Simulation summary

HSE06 (relaxed in HSE06) run on F at an interstitial site in low-density amorphous InGaZnO4, ρ = 5.53 g cm⁻³, fluoride site in the -1 state, F–cation distances 2.20 Å (In), 2.20 Å (In), 2.30 Å (Zn), EF at the CB edge, w.r.t. ½F2 (remark: a learned potential made the glass; not checked against measurements; one site in one model) finished: formation energy at charge -1 = -3.23 eV
optB88-vdW//rev-vdW-DF2 run on CH2CCH adsorbate on Ru(10-11) (remark: the same calculation in rev-vdW-DF2 missed its lab check) finished: E_f (vs. CH4(g), H2(g)) = 2.09 eV